Computed values

| Crystal | Space group | Case | Method | Remark | Result |
|---|---|---|---|---|---|
| Ta2LiKO6 | R3 | +1% strain applied along the [0001] axis | SevenNet-l3i5 (machine-learned potential) | - | strain energy 0.717 meV/atom; applied uniaxial stress (σ > 0 for tension) 1.792 GPa |
| ZnMgTe2 | R3m | under uniaxial strain of -1.5% in the [11-20] direction, other dimensions fixed | MACE-MPA-0 (machine-learned potential) | - | strain energy 1.534 meV/atom; applied uniaxial stress (σ > 0 for tension) -1.029 GPa |
| ZrSn3Se8 | P-3m1 | +1.5% biaxial strain in the (0001) plane, other dimensions held | DFT-LDA | - | strain energy 4.921 meV/atom; direction-averaged in-plane stress σip (positive for tension) 2.071 GPa |
| MoCr2Si6 | C222 | +1% biaxial strain in the (010) plane, other dimensions held | DFT (PBEsol) | - | strain energy 3.794 meV/atom; direction-averaged in-plane stress σip (positive for tension) 5.150 GPa |
| InGaO3 | R3c | -0.8% uniaxial strain along [11-20] | SevenNet-l3i5 (machine-learned potential) | - | strain energy 0.459 meV/atom; applied uniaxial stress (σ > 0 for tension) -1.603 GPa |
| Ga3In2Sc3 | P-6m2 | +2% strain applied along the [0001] axis | CHGNet 0.3.0 (machine-learned potential) | - | strain energy 1.656 meV/atom; applied uniaxial stress (σ > 0 for tension) 1.320 GPa |
| MoWNb2S8 | P3m1 | (0001) in-plane biaxial strain of +2% | r2SCAN+D3(BJ) | - | strain energy 11.84 meV/atom; direction-averaged in-plane stress σip (positive for tension) 5.179 GPa |
| pre-perovskite TiPbO3 | I4/m | (001) in-plane biaxial strain of +2.4% | SevenNet-l3i5 (machine-learned potential) | - | strain energy 3.538 meV/atom; direction-averaged in-plane stress σip (positive for tension) 1.442 GPa |
| MoHfN2 | P-6m2 | +2% biaxial strain parallel to (0001), zero out-of-plane strain | PET-MAD-S 1.6 (machine-learned potential) | - | strain energy 15.30 meV/atom; direction-averaged in-plane stress σip (positive for tension) 11.39 GPa |
| GeSi7 | Cm | (001) in-plane biaxial strain of +1.2% | DFT (PBEsol) | - | strain energy 3.283 meV/atom; direction-averaged in-plane stress σip (positive for tension) 2.132 GPa |
| In2Sc2YN5 | R3m | under uniaxial strain of +1.5% in the [1-100] direction, other dimensions fixed | DFT (PBE) | - | strain energy 2.588 meV/atom; applied uniaxial stress (σ > 0 for tension) 4.710 GPa |
| Zr2Se3Te | Cm | (100) in-plane biaxial strain of -1% | DFT-LDA | - | strain energy 1.977 meV/atom; direction-averaged in-plane stress σip (positive for tension) -1.205 GPa |
| phenacite-type Ge3N4 | - | -2.25% strain applied along the [1-100] axis | DFT (PBEsol) | doubtful | strain energy 4.123 meV/atom |
| InS | - | 2D form, uniaxially strained by +1.2% along a shortest lattice vector | PBE+D3(BJ)+SOC | - | strain energy 0.773 meV/atom; 2D uniaxial stress σ (positive in tension) 0.615 N/m |
| rhombohedral Al4C3 | - | (0001) in-plane biaxial strain of +1.5% | WC | - | strain energy 6.827 meV/atom; direction-averaged in-plane stress σip (positive for tension) 6.027 GPa |
| Fe2CoNi | P2/m | +2% uniaxial strain along [010] | PET-OMat-S (machine-learned potential) | - | strain energy 2.306 meV/atom; applied uniaxial stress (σ > 0 for tension) 3.376 GPa |
| AlGaScN3 | I4mm | +3% strain applied along the [110] axis | MACE-MPA-0 (machine-learned potential) | - | strain energy 5.337 meV/atom; applied uniaxial stress (σ > 0 for tension) 5.518 GPa |
| WS2 | P63/mmc | -1.2% uniaxial strain along [11-20] | MACE-MPA-0+D3(BJ) (machine-learned potential) | - | strain energy 2.087 meV/atom; applied uniaxial stress (σ > 0 for tension) -3.143 GPa |
| GeSiO4 | Cmmm | (001) in-plane biaxial strain of +1.5% | rigid-ion Morse (force field) | - | strain energy 5.508 meV/atom; direction-averaged in-plane stress σip (positive for tension) 6.369 GPa |
| ZrMoN2 | P-3m1 | +1.5% biaxial strain in the (11-20) plane | PET-MAD-S 1.6 (machine-learned potential) | - | strain energy 7.721 meV/atom; direction-averaged in-plane stress σip (positive for tension) 7.436 GPa |
| In2NP | Pmc21 | -1% strain applied along the [100] axis | DFT (PBEsol) | - | strain energy 0.715 meV/atom; applied uniaxial stress (σ > 0 for tension) -1.148 GPa |
| NbTiSr2O6 | P4/mmm | -3% biaxial strain parallel to (001), zero out-of-plane strain | DFT (PBE) | - | strain energy 34.81 meV/atom; direction-averaged in-plane stress σip (positive for tension) -15.27 GPa |
| Al3Sc4N7 | R-3m | (0001) in-plane biaxial strain of -4.5% | DFT (PBEsol) | - | strain energy 77.34 meV/atom; direction-averaged in-plane stress σip (positive for tension) -29.59 GPa |
| zinc-blende GaAs | - | +3% strain applied along the [110] axis | MACE-MPA-0 (machine-learned potential) | - | strain energy 5.457 meV/atom; applied uniaxial stress (σ > 0 for tension) 2.397 GPa |